{"formula": "V2CrH6", "sg": "Immm, orthorhombic", "case": "without spin polarization", "xc": "DFT (r2SCAN)", "average volume per atom [Å3/atom]": 5.9}
{"formula": "La2Rh3Ge", "sg": "R-3m, rhombohedral", "xc": "DFT-PBEsol", "shear modulus [GPa]": 36, "Young's modulus (Y) [GPa]": 101}